Calculated properties

crystal	method	result
Ti(cyclo[CCHCHCHCH])(N(CH3)2)3 adsorbed on Al-terminated γ-TiAl(110)	rev-vdW-DF2	minimum bond length from adsorbed-species titanium to surface aluminum 2.88 Å; minimum bond length from adsorbed-species nitrogen to surface aluminum 2.00 Å; minimum bond length from adsorbed-species carbon to surface aluminum 2.13 Å; largest Ti-N bond length inside the adsorbate 2.19 Å; largest C-N bond length inside the adsorbate 1.48 Å; r(Ti–C) within the adsorbate 2.10 Å
Ti(CH3)I3 adsorbed on Al-terminated Al3Ti(110)	rev-vdW-DF2	minimum bond length from adsorbed-species titanium to surface aluminum 2.78 Å; nearest-neighbour distance from adsorbate Ti to surface Ti 2.79 Å; minimum bond length from adsorbed-species carbon to surface aluminum 2.12 Å; minimum bond length from adsorbed-species iodine to surface aluminum 2.72 Å; r(Ti–C) within the adsorbate 2.37 Å; largest C-H bond length inside the adsorbate 1.12 Å